First-principles data

Calculations on the 119Sn Mössbauer spectrum of Ca3PtSn3Bi2 in P-62m with r2SCAN+rVV10 yield a Sn IS vs. CaSnO3 or SnO2 of 2.34 mm/s, a quadrupolar splitting for Sn of 1.00 mm/s, an electric field gradient (EFG) V_zz at tin nuclei of -11.9 ×10²¹ V/m² and an EFG asymmetry (Sn) of 0.31.

With r²SCAN, we obtain for the 119Sn Mössbauer spectrum of orthorhombic BaSn2IF5 in Pmma a Sn IS vs. CaSnO3 or SnO2 of 3.71 mm/s, a quadrupolar splitting for Sn of 1.49 mm/s, an electric field gradient (EFG) V_zz at tin nuclei of -18.0 ×10²¹ V/m² and an EFG asymmetry (Sn) of 0.02.

With r²SCAN, we obtain for the 119Sn Mössbauer spectrum of hexagonal Hf4GaSnC2 in P-6m2 a Sn IS vs. CaSnO3 or SnO2 of 2.01 mm/s, a quadrupolar splitting for Sn of 2.44 mm/s, an electric field gradient (EFG) V_zz at tin nuclei of -29.4 ×10²¹ V/m² and an EFG asymmetry (Sn) of 0.00.

With r²SCAN, we obtain for the 119Sn Mössbauer spectrum of orthorhombic RhPt3Sn in Cmcm a Sn IS vs. CaSnO3 or SnO2 of 1.15 mm/s, a quadrupolar splitting for Sn of 0.11 mm/s, an electric field gradient (EFG) V_zz at tin nuclei of -1.21 ×10²¹ V/m² and an EFG asymmetry (Sn) of 0.80.

Calculations on the 119Sn Mössbauer spectrum of YZn2Sn in P4/mmm with r²SCAN yield a Sn IS vs. CaSnO3 or SnO2 of 2.01 mm/s, a quadrupolar splitting for Sn of -1.65 mm/s, an electric field gradient (EFG) V_zz at tin nuclei of 19.9 ×10²¹ V/m² and an EFG asymmetry (Sn) of 0.00.

With r²SCAN, we obtain for the 119Sn Mössbauer spectrum of orthorhombic HfGaSn in Cmcm a Sn IS vs. CaSnO3 or SnO2 of 1.89 mm/s, a quadrupolar splitting for Sn of 1.00 mm/s, an electric field gradient (EFG) V_zz at tin nuclei of -11.9 ×10²¹ V/m² and an EFG asymmetry (Sn) of 0.28.

With r²SCAN, we obtain for the 119Sn Mössbauer spectrum of quaternary Heusler TiFeCoSn a Sn IS vs. CaSnO3 or SnO2 of 1.20 mm/s, a quadrupolar splitting for Sn of 0.08 mm/s, an electric field gradient (EFG) V_zz at tin nuclei of -1.02 ×10²¹ V/m² and an EFG asymmetry (Sn) of 0.00.

Calculations on the 119Sn Mössbauer spectrum of tetragonal TiSn2O4 in P4_2/mbc with r²SCAN yield a Sn IS vs. CaSnO3 or SnO2 of 2.99 mm/s, a quadrupolar splitting for Sn of 1.98 mm/s, an electric field gradient (EFG) V_zz at tin nuclei of -23.3 ×10²¹ V/m² and an EFG asymmetry (Sn) of 0.37.

Calculations on the 119Sn Mössbauer spectrum of orthorhombic Sc3Sn in Pmmn with r²SCAN yield a Sn IS vs. CaSnO3 or SnO2 of 1.61 mm/s, a quadrupolar splitting for Sn of -0.40 mm/s, an electric field gradient (EFG) V_zz at tin nuclei of 4.59 ×10²¹ V/m² and an EFG asymmetry (Sn) of 0.59.

Calculations on the 119Sn Mössbauer spectrum of monoclinic CaPt2SnSb in P2_1/m with r²SCAN yield a Sn IS vs. CaSnO3 or SnO2 of 1.63 mm/s, a quadrupolar splitting for Sn of 0.72 mm/s, an electric field gradient (EFG) V_zz at tin nuclei of -8.62 ×10²¹ V/m² and an EFG asymmetry (Sn) of 0.18.

With r²SCAN, we obtain for the 119Sn Mössbauer spectrum of monoclinic CaIrInSn in C2/m a Sn IS vs. CaSnO3 or SnO2 of 1.75 mm/s, a quadrupolar splitting for Sn of -1.22 mm/s, an electric field gradient (EFG) V_zz at tin nuclei of 14.6 ×10²¹ V/m² and an EFG asymmetry (Sn) of 0.24.

Calculations on the 119Sn Mössbauer spectrum of triclinic LiNpSn2Cl8 in P-1 with r²SCAN yield a Sn IS vs. CaSnO3 or SnO2 of 4.13 mm/s, a quadrupolar splitting for Sn of 0.86 mm/s, an electric field gradient (EFG) V_zz at tin nuclei of -10.4 ×10²¹ V/m² and an EFG asymmetry (Sn) of 0.14.

Calculations on the 119Sn Mössbauer spectrum of Hf6SnSb2 in P-62m with r²SCAN yield a Sn IS vs. CaSnO3 or SnO2 of 1.66 mm/s, a quadrupolar splitting for Sn of 1.04 mm/s, an electric field gradient (EFG) V_zz at tin nuclei of -12.6 ×10²¹ V/m² and an EFG asymmetry (Sn) of 0.00.

Calculations on the 119Sn Mössbauer spectrum of monoclinic BaSnSiSe4 in P2_1/m with r2SCAN+rVV10 yield a Sn IS vs. CaSnO3 or SnO2 of 3.85 mm/s, a quadrupolar splitting for Sn of -0.89 mm/s, an electric field gradient (EFG) V_zz at tin nuclei of 9.97 ×10²¹ V/m² and an EFG asymmetry (Sn) of 0.70.

Calculations on the 119Sn Mössbauer spectrum of Li2Sn(OH)6·2H2O in P21/c with r2SCAN+rVV10 yield a Sn IS vs. CaSnO3 or SnO2 of 0.06 mm/s, a quadrupolar splitting for Sn of 0.30 mm/s, an electric field gradient (EFG) V_zz at tin nuclei of -3.17 ×10²¹ V/m² and an EFG asymmetry (Sn) of 0.94.

Calculations on the 119Sn Mössbauer spectrum of cubic tin (Sn) in Pm-3m with r²SCAN yield a Sn IS vs. CaSnO3 or SnO2 of 2.44 mm/s and a quadrupolar splitting for Sn of 0.00 mm/s.

Calculations on the 119Sn Mössbauer spectrum of KBiSnBr6 in P42nm with r2SCAN+rVV10 yield a Sn IS vs. CaSnO3 or SnO2 of 4.15 mm/s, a quadrupolar splitting for Sn of 0.19 mm/s, an electric field gradient (EFG) V_zz at tin nuclei of -2.06 ×10²¹ V/m² and an EFG asymmetry (Sn) of 0.79.

Calculations on the 119Sn Mössbauer spectrum of rhombohedral SrZn3Sn3 in R-3m with r²SCAN yield a Sn IS vs. CaSnO3 or SnO2 of 2.38 mm/s, a quadrupolar splitting for Sn of -1.42 mm/s, an electric field gradient (EFG) V_zz at tin nuclei of 16.2 ×10²¹ V/m² and an EFG asymmetry (Sn) of 0.60.

Calculations on the 119Sn Mössbauer spectrum of KSn(C2O4)F in P21/c with r2SCAN+rVV10 yield a Sn IS vs. CaSnO3 or SnO2 of 3.31 mm/s, a quadrupolar splitting for Sn of 2.11 mm/s, an electric field gradient (EFG) V_zz at tin nuclei of -24.9 ×10²¹ V/m² and an EFG asymmetry (Sn) of 0.34.

With r²SCAN, we obtain for the 119Sn Mössbauer spectrum of Pt3In2Sn in Cmcm a Sn IS vs. CaSnO3 or SnO2 of 1.76 mm/s, a quadrupolar splitting for Sn of -0.53 mm/s, an electric field gradient (EFG) V_zz at tin nuclei of 6.09 ×10²¹ V/m² and an EFG asymmetry (Sn) of 0.51.

With r2SCAN+rVV10, we obtain for the 119Sn Mössbauer spectrum of monoclinic K2Pu2SnS6 in C2/m a Sn IS vs. CaSnO3 or SnO2 of 1.29 mm/s, a quadrupolar splitting for Sn of 0.37 mm/s, an electric field gradient (EFG) V_zz at tin nuclei of -4.43 ×10²¹ V/m² and an EFG asymmetry (Sn) of 0.32.

With r²SCAN, we obtain for the 119Sn Mössbauer spectrum of orthorhombic Ag14AuSn in Amm2 a Sn IS vs. CaSnO3 or SnO2 of 2.01 mm/s.

With r²SCAN, we obtain for the 119Sn Mössbauer spectrum of Ti8PtSn2 in C2/m a Sn IS vs. CaSnO3 or SnO2 of 1.58 mm/s, a quadrupolar splitting for Sn of -0.40 mm/s, an electric field gradient (EFG) V_zz at tin nuclei of 4.79 ×10²¹ V/m² and an EFG asymmetry (Sn) of 0.33.

Calculations on the 119Sn Mössbauer spectrum of tetragonal Sr2Ag4Zn3Sn in P-4m2 with r²SCAN yield a Sn IS vs. CaSnO3 or SnO2 of 1.97 mm/s, a quadrupolar splitting for Sn of 0.94 mm/s, an electric field gradient (EFG) V_zz at tin nuclei of -11.4 ×10²¹ V/m² and an EFG asymmetry (Sn) of 0.00.